DFT results

According to r²SCAN+rVV10, a B atom (bonded to 3 Br) of gaseous boron tribromide (BBr3) (isolated molecule) has a bond length B-Br of 1.90 Å.